Calculations on a bilayer of α-In2Se3-type Al2Se3 (fourfold side up) on α-In2Se3-type Al2Se3 (fourfold side down) in AbBcA CaBbC stacking (atomic planes listed from the bottom, A/B/C for anions and a/b/c for cations) with rev-vdW-DF2 (remark: not checked against measurements) yield a valence band maximum relative to the vacuum above of -4.854 eV and a conduction band minimum relative to the vacuum above of -3.309 eV.